Calculated properties

LDA predicts that indium gallium aluminum arsenide (InGa₃Al₂As₆) in C2, no. 5 (+1.8% [001]/[010] shear strain) (remark: doubtful: the gap is so narrow that the bands may be inverted) has a hole effective mass (harmonic mean over directions) of 0.057 m0.

PBEsol gives wurtzite InAs in P63mc an incompressibility of 56 GPa. When InAs (F-43m) is measured, the bulk modulus is 61 GPa.

MACE-MPA-0 (machine-learned potential) predicts that magnesium cadmium mercury arsenide (Mg₄CdHgAs₄) in Pm, no. 6 has a min. optical phonon freq. at Γ (imag. as negative) of 28.64 cm⁻¹.

PBEsol predicts that Sn2Si3CGe4 in R3m has a ΔHf of 0.39 eV per atom.